Simulation summary

arsenopyrite-type RhSb₂ (001) (film 9.0 angstroms in thickness) was studied in r²SCAN+SOC (remark: doubtful: it includes the strain energy of another functional's geometry), where its surface energy γ equals 0.9 J/m². Within DFT-HSE06, Ti6C3N2 (C2/m) is found to have a theoretical band-gap energy of 0.0 eV. Within SOGGA, Y₅InAl₄ (110) (P4/mmm, no. 123) (film 10.1 angstroms in thickness) is found to have a density of electronic states g(E) within roughly 0.2 eV on either side of the Fermi level of 0.592 states/eV per atom. Within DFT-PBEsol, neutral La_Ag in LaAg₃Zn₂ (P6/mmm, no. 191) (pure-element reservoirs, 36-atom supercell) is found to have an E_f of 0.8 eV. A free-standing 2D crystal of InSb₃STe₅ (Cm, no. 8) (number of layers: 3) was studied in vdW-DF3-opt2 (remark: doubtful), where its ionization energy equals 5.3 eV. Ga_Sn in TaSnS₃Se (P3m1, no. 156) (1 of 4 replaced) was studied in r²SCAN+D3(BJ), where its density of electronic states g(E) within roughly 0.4 eV on either side of the Fermi level equals 0.356 states/eV per atom. Within DFT-HSE06, Sr₂FeTaO₆ (010) (P2₁/c, no. 14) (film 5.6 angstroms in thickness) (remark: not the ground state) is found to have a highest spin magnetic moment among all atomic sites of 3.910 Bohr magnetons. Within DFT-HSE06, RuCrO₄ (Cmmm, no. 65) (remark: doubtful) is found to have a highest spin magnetic moment among all atomic sites of 2.485 Bohr magnetons.